First-principles data

Task: estimate the r2SCAN result for rhombohedral La<sub>2</sub>PTe (space group R-3m, no. 166) (keeping the La<sub>2</sub>AsTe lattice).
Answer: phonon-limited resistivity at 300 K 36.6 μΩ cm

Task: estimate the PBEsol result for hexagonal Ta<sub>2</sub>Nb<sub>3</sub>C<sub>2</sub>N<sub>3</sub> (space group P-6m2, no. 187) (keeping the Ta<sub>2</sub>Mo<sub>3</sub>C<sub>2</sub>N<sub>3</sub> lattice).
Answer: phonon-limited resistivity at 300 K 23.3 μΩ cm

Task: estimate the r2SCAN result for orthorhombic La-In compound LaIn<sub>2</sub> (space group Imma, no. 74).
Answer: phonon-limited resistivity at 300 K 87.8 μΩ cm

Task: estimate the PBEsol result for hexagonal niobium molybdenum aluminum carbide Nb<sub>2</sub>MoAlC<sub>2</sub> (space group P6<sub>3</sub>mc, no. 186).
Answer: phonon-limited resistivity at 300 K 53.9 μΩ cm

Q: What does r2SCAN give for hexagonal barium silicide BaSi<sub>2</sub> (space group P6<sub>3</sub>/mmc, no. 194) (keeping the SrSi<sub>2</sub> lattice)?
A: The phonon-limited resistivity at 300 K is 25.7 μΩ cm.

Q: What does PBEsol give for cubic Y-Sc-Zn-In compound YScZnIn (space group F-43m, no. 216) (keeping the YScAgIn lattice) (remark: doubtful)?
A: The phonon-limited resistivity at 300 K is 39.4 μΩ cm.

Q: What does r2SCAN give for tetragonal Ca-Mg-Li compound CaMgLi (space group I4mm, no. 107)?
A: The phonon-limited resistivity at 300 K is 14.3 μΩ cm.

Task: estimate the PBEsol result for tetragonal Ti<sub>2</sub>Ni<sub>2</sub>GeSi (space group P4mm, no. 99) (remark: doubtful).
Answer: phonon-limited resistivity at 300 K 37.6 μΩ cm

Task: estimate the r2SCAN result for bcc Ta (+4.5% shear deformation between [110] and [001]).
Answer: phonon-limited resistivity at 300 K 15.5 μΩ cm
Experimentally, unstrained Ta (Im-3m) has a resistivity of 13.5 μΩ cm (bulk).

Task: estimate the PBEsol result for MoPtNi2 (space group I-4m2).
Answer: phonon-limited resistivity at 300 K 23.8 μΩ cm

Q: What does r2SCAN give for rhombohedral magnesium silicide MgSi<sub>2</sub> (space group R-3m, no. 166) (keeping the MgGe<sub>2</sub> lattice)?
A: The phonon-limited resistivity at 300 K is 41.3 μΩ cm.

Q: What does PBEsol give for cubic W-Mo compound WMo (space group Fd-3m, no. 227)?
A: The phonon-limited resistivity at 300 K is 6.0 μΩ cm.

Task: estimate the PBEsol result for V2AgCu (space group P4mm).
Answer: phonon-limited resistivity at 300 K 55.5 μΩ cm

Task: estimate the r2SCAN result for MgNiCu (space group Imma).
Answer: phonon-limited resistivity at 300 K 7.7 μΩ cm

Q: What does PBEsol give for tetragonal Ir-Zn-Ga compound Ir<sub>3</sub>ZnGa<sub>2</sub> (space group P4/mmm, no. 123)?
A: The phonon-limited resistivity at 300 K is 4.0 μΩ cm.

Q: What does r2SCAN give for Mg3ZnAl3Ge2 (space group P-62m)?
A: The phonon-limited resistivity at 300 K is 23.7 μΩ cm.

Task: estimate the PBEsol result for tetragonal Ni-Au compound NiAu<sub>3</sub> (space group I4/mmm, no. 139).
Answer: phonon-limited resistivity at 300 K 2.6 μΩ cm

Q: What does PBEsol give for TaVW2 (space group Imm2) (on the lattice of TaNbW2)?
A: The phonon-limited resistivity at 300 K is 11.5 μΩ cm.

Q: What does r2SCAN give for Zr2CuB2 (space group Cmmm) (in the unit cell of Ti2CuB2)?
A: The phonon-limited resistivity at 300 K is 14.1 μΩ cm.

Task: estimate the PBEsol result for rhombohedral Nb-W-Al compound Nb<sub>2</sub>W<sub>3</sub>Al (space group R-3m, no. 166).
Answer: phonon-limited resistivity at 300 K 19.4 μΩ cm

Task: estimate the PBEsol result for transjordanite (Ni<sub>2</sub>P).
Answer: phonon-limited resistivity at 300 K 37.1 μΩ cm
Experimentally, it has a resistivity of 32 μΩ cm (293 K).

Task: estimate the PBEsol result for rhombohedral lanthanum hafnium nitride LaHfN<sub>2</sub> (space group R-3m, no. 166).
Answer: phonon-limited resistivity at 300 K 15.8 μΩ cm

Q: What does r2SCAN give for orthorhombic Zr<sub>2</sub>CN (space group Pmmn, no. 59) (keeping the Nb<sub>2</sub>CN lattice)?
A: The phonon-limited resistivity at 300 K is 8.0 μΩ cm.

Task: estimate the r2SCAN result for cubic Hf-Ti-Mo-Zn compound HfTiMoZn (space group F-43m, no. 216).
Answer: phonon-limited resistivity at 300 K 42.6 μΩ cm